Calculated properties

We ran hybrid DFT (HSE06) on the nitrogen–nitrogen complex (NO–NO) in baddeleyite (ZrO<sub>2</sub>) (charge -1, spin 1/2, on the O site with 4 Zr at a mean 2.21 Å and the O site with 4 Zr at a mean 2.21 Å, about Ci symmetry, nucleus: Zr with 6 O at 2.07 to 2.27 Å and 1 N at 2.27 Å, 2.27 Å from the atom with the most spin, mean of 2 alike) (remark: this charge is never the stable one) and found that its C<sub>Q</sub>(⁹¹Zr) is -20.4 MHz, its η<sub>Q</sub> is 0.40, its site spin magnetisation (Voronoi-cell integration) is 0.009 electrons, its s contribution to the site's PAW-sphere spin magnetisation is 0.002 electrons, its p-orbital spin population in the atom's PAW sphere is 0.002 electrons and its atomic d spin population ρ<sub>d</sub> (PAW sphere) is 0.003 electrons. We ran DFT (r2SCAN) on a Zn atom (bonded to 5 O; 3.54 Å from the defect) at an O vacancy holding one H (charge -1; as H on metal; the missing O was bonded to 3 In; nearest metals In at 1.9 Å, In at 2.0 Å, In at 3.4 Å, In at 3.5 Å and Zn at 3.5 Å) in amorphous In-Zn mixed oxide with a molar In-to-Zn ratio of 5:1 (remark: such values missed their lab check; a learned potential made the glass; it may ionize in a larger cell; metals trap two of the electrons, and in HSE06 such forms are almost never as stable as charge +1) and found that its nuclear quadrupole coupling constant C_Q of ⁶⁷Zn is -24.6 MHz and its asymmetry parameter η of the electric field gradient tensor is 0.25. We ran HSE06 on r²SCAN geometries on an O atom (bonded to 3 In and 1 Zn; 3.75 Å from the defect) at an O vacancy with two H 4.3 Å away (charge 0; as two H on metals; the missing O was bonded to 4 In; the metals nearest to the vacant site are In at 2.2 Å, In at 2.7 Å, In at 2.7 Å, In at 2.9 Å and Zn at 3.0 Å) in amorphous In-Zn oxide (In:Zn = 1:2) (remark: such values missed their lab check; a learned potential made the glass; includes a lasting rearrangement of the glass) and found that its ¹⁷O NMR quadrupolar coupling parameter C_Q is 2.43 MHz. We ran DFT (r2SCAN) on Na_Ru in a-Ru<sub>50</sub>Ti<sub>50</sub> (average over sites) (remark: not checked against measurements; a learned potential made the glass; some hops end in hardly any well; only 1 site gave a value; sites were chosen for an easy hop of the host's atom) and found that its jump barrier into an adjacent ruthenium vacancy is 0.10 eV. We ran RPBE on rescaled r²SCAN geometries on TaC [Fm-3m] (remark: not checked against measurements) and found that its bulk ballistic conductance per unit area along [111] at room temperature is 1.12 ×10¹⁵ S/m². When an F atom (in F5Mo; bonded to Mo; F-Mo 1.81 Å; one of 3 alike) of reacted MoF6 (split into F5Mo (on Hf and O) and F (on Hf)) on HfO<sub>2</sub>(001) (monoclinic, fluorinated, bridging F: 7.6 nm⁻²) (at a coverage of 0.95/nm²) is calculated with r²SCAN+rVV10 (remark: one of several forms of this termination; the surface is metastable, as it has a lower form; other products may be lower), the height relative to the topmost heavy atom of the surface before adsorption is 2.1 Å. We ran hybrid DFT (HSE06) on a cobalt substitutional on aluminum (CoAl) in rhombohedral LaAlO<sub>3</sub> [R-3c] (lowest-energy configuration for each charge state) (remark: rough, as the host's stress is far from linear; not checked against measurements) and found that its change in defect formation energy at -1.5% volumetric strain under hydrostatic deformation, charge state 0 is -4 meV, its change in defect formation energy at +1.5% volumetric strain under hydrostatic deformation, charge state 0 is 4 meV, its ΔE<sub>form</sub> (-2% biaxial strain, (001) plane, q = 0) is -18 meV, its ΔE<sub>form</sub> (+2% biaxial strain, (001) plane, q = 0) is -16 meV, its strain-induced shift in formation energy for charge state q = 0, uniaxial stress along [100], ε = -1% is -3 meV and its strain-induced shift in formation energy for charge state q = 0, uniaxial stress along [100], ε = +1% is -3 meV. We ran ωB97M-V with measured sublimation enthalpies and rev-vdW-DF2's formation energy of the solid on the reaction 3 Ni(CH2CHCH2)2(g) + AlCl3(g) + 9/2 H2(g) → Ni3Al(s) + 6 CH3CHCH2(g) + 3 HCl(g) (remark: this method missed its lab check) and found that its enthalpy change of the reaction at 298 K is -5.49 eV. We ran ωB97M-V without VV10//ωB97X-D3(BJ) on gaseous AlMe2(NC4H8) (name: dimethyl(pyrrolidino)aluminium) and found that its permanent dipole moment (PDM) is 0.36 D. When one N2 molecule in As<sub>2</sub>Se<sub>3</sub> (amorphous) is calculated with transition-state theory on PBE0-D3(BJ) on r²SCAN+rVV10 geometries (remark: not checked against measurements; a learned potential made the glass; uncertain by an order of magnitude or more; a real film may be far more permeable; in some cells one of the path's saddles is unconfirmed, so the barrier may be too low, or a lower path may be missing, or the top is approximate, as no saddle converged, or what the saddle joins is unconfirmed, or the barrier is only a lower bound for its path), the dilute-gas permeability at 25 °C (log10 of the value in mol/(m s Pa), median of 5 cells) is -29.8, the dilute-gas permeability at 200 °C (log10 of the value in mol/(m s Pa), median of 5 cells) is -24.1 and the dilute-gas permeability at 400 °C (log10 of the value in mol/(m s Pa), median of 5 cells) is -21.2. When Pca2₁ HfO<sub>2</sub> with 12.5% Ti on the cation sites ((001)-oriented film at +2% biaxial strain, single Hf<sub>28</sub>Ti<sub>4</sub>O<sub>64</sub> special quasirandom structure, lowest unconstrained polarization-switching path found for 32 formula units) is calculated with DFT (PBEsol) (remark: not checked against measurements; the path passes a structure below both polar states; its saddle is one of uniform reversal), the switching barrier E<sub>b</sub> is 0.3 meV per formula unit. When Au on Ge's site in α-GeSe [Pnma] is calculated with DD-RSH-CAM (remark: spin-orbit coupling matters here, and is left out; may be too deep; less sure for a partly filled d or f shell; a charge may not be stable; this method missed its lab check), the transition level ε(-3/-1) measured from the VBM is 1.27 eV and the transition level ε(-3/-1) measured down from the CBM is 0.04 eV. When an O vacancy holding one H (charge 0; as H on metal; the missing O was bonded to 2 Ga and 1 Zn; nearest metals Ga at 1.8 Å, Ga at 1.8 Å, In at 3.0 Å, Zn at 3.1 Å and Zn at 4.0 Å) in amorphous InGaZnO4 of low density (5.24 g/cm³) is calculated with HSE06 on r²SCAN geometries (remark: not checked against measurements; a learned potential made the glass; this form is never the stable one in HSE06), the second-moment width √M<sub>2</sub> of the full In, Ga and H ESR hyperfine envelope is 754.6 mT, the rms width of the whole ESR spectrum from In, Ga and H hyperfine coupling with the dominant nucleus omitted is 7.2 mT and the spin participation ratio (as a fraction of a cell of about 170 atoms) is 0.017. We ran transition-state theory on RPBE//r²SCAN+rVV10 on the etch step *RuCl2 + *Cl → RuCl3(g) (the Ru is an adatom, and takes Cl from the terrace) on RuAl(110), terrace coverage 1.0 Cl/nm² (periodic surface cell, 1.00 nm² in area) (remark: not checked against measurements; its electronic state is in doubt; r2SCAN+rVV10's magnetism here may be an artefact; the products lie above the transition state) and found that its decimal logarithm of the rate constant for surmounting the barrier (s⁻¹) at T = 25 °C is 2.3, its decimal logarithm of the rate constant for surmounting the barrier (s⁻¹) at T = 250 °C is 6.9 and its decimal logarithm of the rate constant for surmounting the barrier (s⁻¹) at T = 600 °C is 9.4. We ran LAK on r²SCAN geometries on an In atom (bonded to 6 O; 3.64 Å from the defect) at an O vacancy holding one H (charge -1; as H on metal; the missing O was bonded to 1 Ga and 2 Zn; nearest metals Zn at 1.6 Å, Ga at 1.6 Å, Zn at 2.6 Å, Zn at 2.7 Å and Zn at 3.4 Å) in amorphous In-Ga-Zn oxide (In:Ga:Zn = 2:1:1) (remark: such values missed their lab check, which had only other elements; a learned potential made the glass; it may ionize in a larger cell; metals trap two of the electrons, and in HSE06 such forms are almost never as stable as charge +1) and found that its quadrupole coupling constant C_Q of ¹¹⁵In is -115 MHz. When an O atom (bonded to 2 In, 1 Ga and 1 Zn; 2.72 Å from the defect) at interstitial H (charge +1; as a hydroxyl; nearest metals Zn at 2.3 Å, In at 2.6 Å, In at 2.6 Å, In at 2.6 Å and In at 3.0 Å) in In-Ga-Zn oxide (amorphous, 3:1:1 metal atomic ratio) is calculated with HSE06 on r²SCAN geometries (remark: such values missed their lab check; a learned potential made the glass; the structure isn't a minimum in HSE06; includes a lasting rearrangement of the glass), the ¹⁷O NMR quadrupolar coupling parameter C_Q is 2.15 MHz. We ran PBE0-D3(BJ)/SMD//B3LYP-D4 on the HF + AlCl2(NH2)(H2O) reaction yielding NH3 + AlFCl2(H2O) in water (solutes in molecular (undissociated) form, 1 M in pure water, implicit solvation only) (remark: checked against only a few measurements; the continuum hydrates HF too weakly) and found that its Gibbs free energy change for the reaction at 25 °C is -12.4 kJ mol⁻¹. When gaseous SeI (name: selenium monoiodide) is calculated with binary-encounter-Bethe (BEB) theory on G0W0 levels//ωB97X-D3(BJ) (remark: not checked against measurements), the electron-impact TICS at 70 eV is 9.90 Å², the electron-impact TICS at 100 eV is 8.98 Å², the electron-impact TICS at 200 eV is 6.44 Å², the electron-impact TICS at 500 eV is 3.50 Å² and the electron-impact TICS at 1000 eV is 2.05 Å². When the reaction Ir(CH2CHCHCH2)Cp(g) + 10 H2O(g) → Ir(s) + CH2CHCHCH2(g) + 5 CO2(g) + 25/2 H2(g) is calculated with CCSD(T) with measured sublimation enthalpies, the enthalpy change of the reaction at 298 K is 3.52 eV. When an In atom (bonded to 5 O; 3.78 Å from the defect) at an O vacancy with one H 3.4 Å away (charge -1; as H on metal; the missing O was bonded to 1 In, 1 Ga and 2 Zn; the metals nearest to the vacant site are In at 1.4 Å, In at 2.1 Å, In at 2.1 Å, Zn at 3.0 Å and Ga at 3.4 Å) in In-Ga-Zn oxide (amorphous, 4:2:3 metal atomic ratio) is calculated with HSE06 on r²SCAN geometries (remark: such values missed their lab check, which had only other elements; a learned potential made the glass; metals trap two of the electrons, and in HSE06 such forms are almost never as stable as charge +1), the quadrupole coupling constant C_Q of ¹¹⁵In is -195 MHz. We ran RPBE ΔSCF on r²SCAN+rVV10 geometries on a surface Si atom (bonded to 4 Ti and Si, and to Ti of the adsorbate; level with the adsorbate-free surface's top heavy atom; one of 2 alike) beside intact adsorbed Ti(OiPr)4 on bare, unpassivated (001) surface of the C54 polymorph of TiSi<sub>2</sub> (at a coverage of 0.64/nm²) (remark: its lab check passed, but had no case like this; the thin slab distorts; the surface is metastable, as it has a lower form) and found that its Si 2p3/2 core-level binding energy relative to E<sub>F</sub> (calibrated against one experimental peak) is 99.01 eV and its Si 2p3/2 binding energy shift relative to the substrate peak is -0.07 eV. We ran r²SCAN+rVV10 on the reaction O-H* + SnMe4 → O-SnMe3* + CH4 (first ligand exchange) on hydroxylated rutile SnO<sub>2</sub>(110) with terminal OH at 4.7 nm⁻² and bridging OH at 4.7 nm⁻² (slab model with a 1.29 nm² lateral cell) (remark: sensitive to the slab's thickness) and found that its ZPE correction to the activation barrier, relative to the adsorbed state is -0.15 eV, its ΔZPE of the transition state relative to the separated reactants is -0.15 eV, its zero-point energy correction to the adsorption energy before reaction is 0.00 eV and its ZPE(separated products) − ZPE(separated reactants) is -0.06 eV. We ran ωB97X-D3(BJ) on the transition state for the protolysis reaction Al(CH<sub>3</sub>)<sub>2</sub>Cl + CH<sub>3</sub>C(O)OH → Al(CH<sub>3</sub>C(O)O)(CH<sub>3</sub>)Cl + CH<sub>4</sub> in the gas phase (via the spin-singlet route) and found that its length of the breaking Al–C bond is 2.08 Å, its Al–C Mayer BO (bond being broken) is 0.70, its length of the breaking H–O bond is 1.21 Å, its H–O Mayer BO (bond being broken) is 0.48, its incipient Al–O bond distance is 1.85 Å and its forming-bond Al-O Mayer BO is 0.69. When the gas-phase abstraction Ni(acac)2 + NH2 → Ni(CH3C(O)CHC(CH2)O)(acac) + NH3 (acac: acetylacetonate) is calculated with ωB97M-V//ωB97X-D3(BJ) (remark: this method missed its lab check on transition metals' reaction enthalpies; a ground state's spin is unsure), the ΔH<sub>rxn</sub> at 298 K is -53.2 kJ mol⁻¹, the free enthalpy of reaction Δ<sub>r</sub>G at 100 °C and 1 bar is -52.4 kJ mol⁻¹, the free enthalpy of reaction Δ<sub>r</sub>G at 200 °C and 1 bar is -52.4 kJ mol⁻¹, the free enthalpy of reaction Δ<sub>r</sub>G at 300 °C and 1 bar is -52.5 kJ mol⁻¹ and the free enthalpy of reaction Δ<sub>r</sub>G at 400 °C and 1 bar is -52.7 kJ mol⁻¹. We ran hybrid DFT (HSE06) on the nitrogen interstitial (N<sub>i</sub>) in orthorhombic PbZrO<sub>3</sub> and found that its nearest-neighbor N-O distance (charge state +5) is 1.35 Å, its nearest-neighbor N-O distance (charge state +3) is 1.25 Å, its nearest-neighbor N-O distance (charge state 0) is 1.36 Å and its nearest-neighbor N-O distance (charge state -1) is 1.45 Å. We ran r²SCAN+rVV10//rev-vdW-DF2 on the reaction CuCl* + H* → Cu* + HCl* on Al-terminated θ-CuAl2(001) precovered with 19.2 H per nm² (1.46 nm² cell) (remark: this method puts whole depositions too far uphill) and found that its ΔE<sub>r</sub> (each adsorbed species calculated separately) is 1.41 eV. We ran PBEsol on r²SCAN+rVV10 geometries on a shorted capacitor of wurtzite AlN (0001) on Pt(111) and under Ti-ended TiN(111) (8 cation planes thick, fcc Pt and rock-salt TiN strained to fit the film, abrupt single-domain model, polarized toward the top interface) (remark: not checked against measurements; an electrode reconstructed) and found that its out-of-plane E-field in the film (negative if depolarizing) is -4.6 MV/cm. We ran optB88-vdW on rev-vdW-DF2 geometries on an ordered monolayer of the amine C6H7N (R-NH2 → RNH2*, R = phenyl) on bare (010) facet of the β polymorph of Ga<sub>2</sub>O<sub>3</sub> (surface density 1.46 molecules per nm², 1 in each cell) (remark: not checked against measurements; the uncoated surface has a lower, rebuilt form) and found that its ΔE<sub>rxn</sub> per molecule (vs uncoated surface + gas, negative if favourable) is -2.09 eV. We ran DFT (r2SCAN) on an O atom (of a hydroxyl; neighbours Ga at 1.91 Å (which has 4 O), In at 2.25 Å (5 O), Zn at 2.45 Å (5 O); H at 0.982 Å; 0.98 Å from the defect) at interstitial H (charge +1; as a hydroxyl; nearest metals Ga at 2.5 Å, In at 2.7 Å, In at 2.9 Å, Zn at 3.1 Å and Ga at 3.1 Å) in In-Ga-Zn oxide (amorphous, 2:3:1 metal atomic ratio) (remark: not checked against measurements; a learned potential made the glass; without the cell's charged background, about 0.2 eV higher per unit of positive charge; with the core hole its sign may differ) and found that its O 1s BE shift (initial state only) vs. mean O BE of the defect-free film is 0.36 eV and its O 1s binding energy shift in the initial-state approximation, relative to the same atom without the defect is 0.97 eV. We ran DFT (r2SCAN) on interfacial Ga in the Mo(110)/N-TiN(111) coincidence interface (N-terminated TiN) (one solute per 0.98 nm² of interface, lattice-matched at 14:13 surface cells with a 0.8° twist, mismatch strain of 0.2% and -2.7% taken up by TiN) (remark: this method missed its lab check; an idealized interface, with no sites tried inside the TiN; the fracture surfaces are metastable) and found that its solute-induced change in the work of separation per solute atom in the Rice-Wang model, solute on the Mo side after fracture (negative = embrittling) is -1.30 eV and its change in ideal work of separation per area, solute remaining on the Mo surface is -0.21 J/m^2. When the aqueous cleavage of the Ga-O bond of Ga(OH)2(H2O)-OSn(OH)3 (a cluster model of an oxide of In, Ga, Zn or Sn, such as IGZO or ITO) by acid hydrolysis with H3O⁺ (3 further explicit waters, etchant at 1 mol/L, hydrolysis) is calculated with LC-ωPBE-D3(BJ)/SMD//B3LYP-D4 (remark: this method missed its lab check; a structure keeps a stray imaginary mode; includes the metal's uptake of water; the metal may hold too few waters; forms with a further bridge, which can be much lower, were left out), the ΔG(separated reactants → reactant complex) at 25 °C is -68.5 kJ mol⁻¹. When an O atom (bonded to 2 Ga and 1 Zn; 2.77 Å from the defect) at an O vacancy (charge +2; the missing O was bonded to 2 Ga and 1 Zn; nearest metals Ga at 1.9 Å, Ga at 2.2 Å, Zn at 2.5 Å, Ga at 3.4 Å and Ga at 3.5 Å) in amorphous Ga-Zn mixed oxide with a molar Ga-to-Zn ratio of 2:1 is calculated with HSE06 on r²SCAN geometries (remark: such values missed their lab check; a learned potential made the glass), the ¹⁷O NMR quadrupolar coupling parameter C_Q is 4.94 MHz.